Computed values

Crystal & Symmetry & Case & Theory & Minimum He-Co distance [angstrom] & Minimum He-Si distance [angstrom] & Distance between the He atom and the closest Co site of the perfect lattice [angstrom] & Site-to-site distance d for the He jump [angstrom] \\
\hline
cobalt monosilicide & P2$_1$3 & interstitial He (He$_{\mathrm{i}}$) diffusion, at the highest saddle for diffusion in three dimensions, He next to 1 Co and 1 Si & r2SCAN & 1.57 & 1.83 & 1.23 & 1.57 \\